Simulation summary

DFT-PBEsol predicts that β-LiAl (space group Fd-3m) (-1% biaxial strain in the (111) plane) (remark: without LO-TO splitting) has a highest-frequency Γ mode without LO–TO splitting of 384 cm-1.
DFT-PBEsol predicts that VN (space group P63/mmc) (remark: without LO-TO splitting) has a highest-frequency Γ mode without LO–TO splitting of 720 cm-1.